Calculated properties

Within LAK with a full core hole on r²SCAN geometries, an O atom (neighbours Ga at 1.93 Å (which has 5 O), Zn at 2.03 Å (5 O), In at 2.12 Å (6 O), In at 2.28 Å (6 O)) in a-InGaZnO<sub>4</sub> obtained at a quenching rate of 270 K ps⁻¹ (no defects, quench no. 5, restructured to lower energy, spectral broadening 1 eV, energy calibration based on the experimental peak position of ZnO) (remark: such values missed their lab check; a learned potential made the glass) is found to have an onset of the O K-edge absorption (where the cross-section reaches 0.25 Mb) of 532.29 eV, a centroid of the O K-edge absorption (over 528 to 548 eV) of 538.53 eV, a peak energy of the O K-edge absorption (1st of 3 peaks) of 534.3 eV, a peak energy of the O K-edge absorption (2nd of 3 peaks) of 537.6 eV and a peak energy of the O K-edge absorption (3rd of 3 peaks) of 539.6 eV.

Within r²SCAN with half a core hole, an O atom (neighbours In at 2.10 Å (which has 5 O), In at 2.16 Å (6 O), In at 2.23 Å (6 O), In at 2.38 Å (6 O)) in amorphous In-Zn oxide (In:Zn = 5:1) (defect-free, quenched sample 7, rearranged to a lower form, 1 eV broadening, energy scale calibrated to ZnO's measured peak) (remark: such values missed their lab check; a learned potential made the glass) is found to have an onset of the O K-edge absorption (where the cross-section reaches 0.25 Mb) of 531.19 eV, a centroid of the O K-edge absorption (over 528 to 548 eV) of 538.27 eV, a peak energy of the O K-edge absorption (1st of 3 peaks) of 533.4 eV, a peak energy of the O K-edge absorption (2nd of 3 peaks) of 535.8 eV and a peak energy of the O K-edge absorption (3rd of 3 peaks) of 539.6 eV.

Within LAK with a full core hole on r²SCAN geometries, an O atom (neighbours Ga at 1.84 Å (which has 4 O), Ga at 1.86 Å (4 O), In at 2.15 Å (5 O)) in amorphous In-Ga-O with In:Ga = 1:5 (non-defective cell, melt-quench realization 6, spectrum broadened by 1 eV, photon energies calibrated using the experimental ZnO peak) (remark: such values missed their lab check; a learned potential made the glass) is found to have an onset of the O K-edge absorption (where the cross-section reaches 0.25 Mb) of 532.71 eV, a centroid of the O K-edge absorption (over 528 to 548 eV) of 538.38 eV, a peak energy of the O K-edge absorption (1st of 2 peaks) of 534.2 eV and a peak energy of the O K-edge absorption (2nd of 2 peaks) of 536.0 eV.

An O atom (neighbours Ga at 1.85 Å (which has 4 O), Ga at 1.88 Å (4 O), Ga at 1.92 Å (5 O)) in a-Ga<sub>2</sub>O<sub>3</sub> (non-defective cell, melt-quench realization 8, spectrum broadened by 1 eV, photon energies calibrated using the experimental ZnO peak) was studied in r²SCAN with a full core hole (remark: such values missed their lab check; a learned potential made the glass), where its onset of the O K-edge absorption (where the cross-section reaches 0.25 Mb) equals 533.15 eV, its centroid of the O K-edge absorption (over 528 to 548 eV) equals 538.74 eV, its peak energy of the O K-edge absorption (1st of 4 peaks) equals 535.0 eV, its peak energy of the O K-edge absorption (2nd of 4 peaks) equals 536.3 eV, its peak energy of the O K-edge absorption (3rd of 4 peaks) equals 538.1 eV and its peak energy of the O K-edge absorption (4th of 4 peaks) equals 547.0 eV.

Within LAK with a full core hole on r²SCAN geometries, an O atom (neighbours Zn at 1.84 Å (which has 3 O), Zn at 1.96 Å (4 O), Zn at 1.99 Å (3 O), Zn at 2.03 Å (4 O); 1.88 Å from the defect) at an O vacancy (charge 0; the missing O was bonded to 1 In and 4 Zn; nearest metals Zn at 1.7 Å, Zn at 1.7 Å, In at 2.3 Å, Zn at 2.3 Å and Zn at 2.4 Å) in amorphous In-Zn-O with In:Zn = 1:5 (spectrum broadened by 1 eV, photon energies calibrated using the experimental ZnO peak) (remark: such values missed their lab check; a learned potential made the glass; it may ionize in a larger cell) is found to have an onset of the O K-edge absorption (where the cross-section reaches 0.25 Mb) of 531.16 eV, a centroid of the O K-edge absorption (over 528 to 548 eV) of 538.84 eV, a peak energy of the O K-edge absorption (1st of 2 peaks) of 532.2 eV and a peak energy of the O K-edge absorption (2nd of 2 peaks) of 537.3 eV.

An O atom (neighbours In at 2.12 Å (which has 6 O), In at 2.15 Å (3 O), In at 2.19 Å (6 O); 3.67 Å from the defect) at an O vacancy (charge 0; the missing O was bonded to 4 In; nearest metals In at 1.8 Å, In at 2.1 Å, In at 2.3 Å, In at 2.7 Å and Ga at 3.7 Å) in amorphous In-Ga-O with In:Ga = 2:1 (spectrum broadened by 1 eV, photon energies calibrated using the experimental ZnO peak) was studied in r²SCAN with half a core hole (remark: such values missed their lab check; a learned potential made the glass), where its onset of the O K-edge absorption (where the cross-section reaches 0.25 Mb) equals 530.72 eV, its centroid of the O K-edge absorption (over 528 to 548 eV) equals 538.11 eV, its peak energy of the O K-edge absorption (1st of 3 peaks) equals 532.5 eV, its peak energy of the O K-edge absorption (2nd of 3 peaks) equals 538.4 eV and its peak energy of the O K-edge absorption (3rd of 3 peaks) equals 543.9 eV.

Within r²SCAN with half a core hole, an O atom (of a hydroxyl; neighbours Zn at 1.93 Å (which has 5 O), In at 2.10 Å (6 O); H at 0.973 Å; 0.97 Å from the defect) at interstitial H (charge +1; as a hydroxyl; nearest metals Zn at 2.6 Å, Ga at 2.8 Å, In at 2.8 Å, In at 2.8 Å and Ga at 2.9 Å) in amorphous In-Ga-Zn oxide (In:Ga:Zn = 2:1:3) (1 eV broadening, energy scale calibrated to ZnO's measured peak) (remark: such values missed their lab check; a learned potential made the glass; includes a lasting rearrangement of the glass) is found to have an onset of the O K-edge absorption (where the cross-section reaches 0.25 Mb) of 533.46 eV, a centroid of the O K-edge absorption (over 528 to 548 eV) of 540.22 eV, a peak energy of the O K-edge absorption (1st of 2 peaks) of 534.4 eV and a peak energy of the O K-edge absorption (2nd of 2 peaks) of 539.2 eV.

Within r²SCAN with half a core hole, an O atom (neighbours Ga at 1.85 Å (which has 4 O), Ga at 1.87 Å (4 O), Ga at 1.92 Å (4 O); 3.99 Å from the defect) at an O vacancy (charge +2; the missing O was bonded to 2 Ga and 1 Zn; nearest metals Ga at 2.1 Å, Zn at 2.1 Å, Ga at 2.5 Å, Zn at 2.8 Å and Ga at 3.1 Å) in amorphous Ga-Zn-O with Ga:Zn = 2:1 (spectrum broadened by 1 eV, photon energies calibrated using the experimental ZnO peak) (remark: such values missed their lab check; a learned potential made the glass; includes a lasting rearrangement of the glass) is found to have an onset of the O K-edge absorption (where the cross-section reaches 0.25 Mb) of 532.93 eV, a centroid of the O K-edge absorption (over 528 to 548 eV) of 539.46 eV, a peak energy of the O K-edge absorption (1st of 2 peaks) of 536.4 eV and a peak energy of the O K-edge absorption (2nd of 2 peaks) of 543.3 eV.

An O atom (neighbours Ga at 1.80 Å (which has 4 O), Zn at 1.89 Å (4 O), Zn at 1.90 Å (4 O)) in amorphous Ga-Zn oxide (Ga:Zn = 1:5) (defect-free, quenched sample 3, 1 eV broadening, energy scale calibrated to ZnO's measured peak) was studied in r²SCAN with half a core hole (remark: such values missed their lab check; a learned potential made the glass), where its onset of the O K-edge absorption (where the cross-section reaches 0.25 Mb) equals 532.50 eV, its centroid of the O K-edge absorption (over 528 to 548 eV) equals 539.20 eV, its peak energy of the O K-edge absorption (1st of 2 peaks) equals 537.1 eV and its peak energy of the O K-edge absorption (2nd of 2 peaks) equals 544.9 eV.

An O atom (neighbours Ga at 1.84 Å (which has 4 O), Ga at 1.84 Å (4 O), In at 2.14 Å (7 O)) in amorphous In-Ga oxide (In:Ga = 1:2) (defect-free, quenched sample 3, 1 eV broadening, energy scale calibrated to ZnO's measured peak) was studied in r²SCAN with a full core hole (remark: such values missed their lab check; a learned potential made the glass), where its onset of the O K-edge absorption (where the cross-section reaches 0.25 Mb) equals 532.78 eV, its centroid of the O K-edge absorption (over 528 to 548 eV) equals 538.83 eV, its peak energy of the O K-edge absorption (1st of 3 peaks) equals 534.2 eV, its peak energy of the O K-edge absorption (2nd of 3 peaks) equals 538.3 eV and its peak energy of the O K-edge absorption (3rd of 3 peaks) equals 544.4 eV.

An O atom (of a hydroxyl; neighbours Zn at 1.99 Å (which has 4 O), In at 2.15 Å (5 O), Zn at 2.32 Å (5 O); H at 0.987 Å; 0.99 Å from the defect) at interstitial H (charge +1; as a hydroxyl; nearest metals Zn at 2.3 Å, Zn at 2.4 Å, In at 2.7 Å, Zn at 2.9 Å and In at 2.9 Å) in amorphous In-Zn-O with In:Zn = 2:1 (spectrum broadened by 1 eV, photon energies calibrated using the experimental ZnO peak) was studied in LAK with a full core hole on r²SCAN geometries (remark: such values missed their lab check; a learned potential made the glass), where its onset of the O K-edge absorption (where the cross-section reaches 0.25 Mb) equals 533.41 eV, its centroid of the O K-edge absorption (over 528 to 548 eV) equals 539.37 eV, its peak energy of the O K-edge absorption (1st of 2 peaks) equals 535.7 eV and its peak energy of the O K-edge absorption (2nd of 2 peaks) equals 539.4 eV.

Within r²SCAN with a full core hole, an O atom (neighbours Ga at 1.86 Å (which has 4 O), Zn at 1.97 Å (4 O), Zn at 2.10 Å (4 O), In at 2.39 Å (6 O)) in amorphous In-Ga-Zn oxide (In:Ga:Zn = 1:1:2) (defect-free, quenched sample 7, 1 eV broadening, energy scale calibrated to ZnO's measured peak) (remark: such values missed their lab check; a learned potential made the glass) is found to have an onset of the O K-edge absorption (where the cross-section reaches 0.25 Mb) of 532.70 eV, a centroid of the O K-edge absorption (over 528 to 548 eV) of 538.40 eV, a peak energy of the O K-edge absorption (1st of 2 peaks) of 534.4 eV and a peak energy of the O K-edge absorption (2nd of 2 peaks) of 546.1 eV.

An O atom (neighbours Ga at 1.91 Å (which has 5 O), Ga at 1.97 Å (5 O), In at 2.12 Å (6 O)) in non-crystalline In–Ga–Zn oxide with [In]:[Ga]:[Zn] = 1:4:1 (non-defective cell, melt-quench realization 8, spectrum broadened by 1 eV, photon energies calibrated using the experimental ZnO peak) was studied in r²SCAN with a full core hole (remark: such values missed their lab check; a learned potential made the glass), where its onset of the O K-edge absorption (where the cross-section reaches 0.25 Mb) equals 532.21 eV, its centroid of the O K-edge absorption (over 528 to 548 eV) equals 538.80 eV, its peak energy of the O K-edge absorption (1st of 4 peaks) equals 533.9 eV, its peak energy of the O K-edge absorption (2nd of 4 peaks) equals 536.4 eV, its peak energy of the O K-edge absorption (3rd of 4 peaks) equals 541.8 eV and its peak energy of the O K-edge absorption (4th of 4 peaks) equals 545.3 eV.

An O atom (neighbours Ga at 1.80 Å (which has 4 O), Ga at 1.86 Å (6 O), Ga at 2.33 Å (5 O); 3.69 Å from the defect) at an O vacancy (charge 0; the missing O was bonded to 3 Ga; nearest metals Ga at 1.3 Å, Ga at 1.4 Å, Ga at 3.0 Å, Ga at 3.2 Å and Ga at 3.5 Å) in amorphous Ga-Zn-O with Ga:Zn = 5:1 (spectrum broadened by 1 eV, photon energies calibrated using the experimental ZnO peak) was studied in r²SCAN with half a core hole (remark: such values missed their lab check; a learned potential made the glass; includes a lasting rearrangement of the glass), where its onset of the O K-edge absorption (where the cross-section reaches 0.25 Mb) equals 531.93 eV, its centroid of the O K-edge absorption (over 528 to 548 eV) equals 539.35 eV, its peak energy of the O K-edge absorption (1st of 2 peaks) equals 534.2 eV and its peak energy of the O K-edge absorption (2nd of 2 peaks) equals 541.5 eV.

Within r²SCAN with half a core hole, an O atom (neighbours Ga at 1.84 Å (which has 4 O), Ga at 1.86 Å (4 O), Zn at 1.95 Å (4 O)) in amorphous Ga-Zn-O with Ga:Zn = 1:1 (non-defective cell, melt-quench realization 6, spectrum broadened by 1 eV, photon energies calibrated using the experimental ZnO peak) (remark: such values missed their lab check; a learned potential made the glass) is found to have an onset of the O K-edge absorption (where the cross-section reaches 0.25 Mb) of 532.97 eV, a centroid of the O K-edge absorption (over 528 to 548 eV) of 539.14 eV and a peak energy of the O K-edge absorption (the only peak) of 537.5 eV.